Simulation summary

K2AgSb (space group #63), -0.75% uniaxial strain along [100]; r2SCAN; a 10.41 Å; unit-cell edge length b 8.346 Å; length of lattice vector c 6.273 Å; density 3.752 g/cc; average nearest-neighbor distance ⟨dNN⟩ 3.129 Å; minimum first-shell coordination distance d_min of Sb 2.703 Å